## Pt₂GeSi in Pmn2₁, +2% equibiaxial strain in (010)
PW91 results
electronic DOS g(EF): 0.246 states/eV per atom

## Co₄FePt₃ in I4/mmm
r2SCAN+rVV10 results
electronic DOS g(EF): 0.881 states/eV per atom
max. atomic spin moment ms: 3.192 Bohr magnetons

## TaMn in Cmmm
rSCAN results
electronic DOS g(EF): 1.166 states/eV per atom
Fermi velocity averaged over the Fermi surface: 4.222 10⁵ m/s
spin polarization near the Fermi level: -10.31 %
max. atomic spin moment ms: 2.446 Bohr magnetons

## TiTa in Cmmm, uniaxial [100] strain of -1.6%
r²SCAN results
electronic DOS g(EF): 1.650 states/eV per atom
Fermi velocity averaged over the Fermi surface: 3.726 10⁵ m/s
E(ε) − E(0): 1.114 meV/atom
uniaxial stress (tension positive): -1.250 GPa

## L11 NiCu
DFT-LDA results
electronic DOS g(EF): 0.774 states/eV per atom
Fermi velocity averaged over the Fermi surface: 3.905 10⁵ m/s

## AuSbS2 in C2/m, at 1.5 GPa
DFT-LDA results
electronic DOS g(EF): 0.237 states/eV per atom
Fermi velocity averaged over the Fermi surface: 8.343 10⁵ m/s

## Ti₃Mo₃SiGe₂ in P-62m, using the Ti₃Co₃SiGe₂ cell parameters
GGA-PBE results
electronic DOS g(EF): 1.007 states/eV per atom

## Y₂CoTiO₆ in Fm-3m, using the La₂CoTiO₆ cell parameters
GGA-PBEsol results
electronic DOS g(EF): 0.240 states/eV per atom
spin polarization near the Fermi level: 86.65 %
max. atomic spin moment ms: 0.813 Bohr magnetons